Calculated properties

Compound  Space group  Theory  Remark  Magnetization M [μB per atom]
NiO6Ta2  P42/mnm, No. 136  r²SCANh  in its own antiferromagnetic order  0.00